Simulation summary

Compound, Symmetry, System, Functional, Remark, Magnetic moment [Bohr magnetons per atom]
VCoCuAl, P4mm, "(110) surface, 7.8 Å film", PBE, -, 0.01
AlCrO₂Cl₂, "Pmm2, #25", -, rev-vdW-DF2, -, 0.50
PtIrMn₂(001) slab, "C2/m, #12", 4.3 Å film, PBE, not the ground state, 1.97
CrS₂(110) slab, "I-42d, #122", 5.4 Å film, LDA, -, 0.68
NiClI, "R3m, #160", "isolated sheet, 1 layer", LDA, -, 0.62
half-Heusler MnCoSb, F-43m, "(110) surface, 4.1 Å film", PBE, -, 1.01
VSeTe, "P-3m1, #164", "isolated sheet, 3 layers", r2SCAN, -, 0.33
PdCoNi(11-20) slab, "P3m1, #156", 6.6 Å film, PBE, -, 1.02